First-principles data

CaMnZnF6 (P312); DFT-PBEsol; formation enthalpy -2.78 eV per atom